According to PET-OMat-S (machine-learned potential), neutral Te on the Ga site (Te_Ga) in ordered In0.6Ga0.4Te in No. 12 (vs. pure elements, 30 atoms/cell) has a defect formation enthalpy ΔHf of 0.54 eV.